{"formula": "zinc-blende CdTe", "sg": "F-43m, #216", "case": "Ni dopant on a Cd site (Ni_Cd), total magnetic moment 2 μB for q = 0 and 1 μB for q = -1", "xc": "HSE06", "remark": "such values missed their lab check", "Franck–Condon shift d_FC in charge state 0, from the geometry of charge state -1 [eV]": 0.17, "Huang–Rhys factor S for relaxation in charge state 0 from the geometry of charge state -1": 16, "accepting-mode phonon energy ħΩ for charge state 0, along the 0/-1 configuration coordinate [meV]": 9, "Franck–Condon shift d_FC in charge state -1, from the geometry of charge state 0 [eV]": 0.16, "Huang–Rhys factor S for relaxation in charge state -1 from the geometry of charge state 0": 15, "accepting-mode phonon energy ħΩ for charge state -1, along the 0/-1 configuration coordinate [meV]": 9}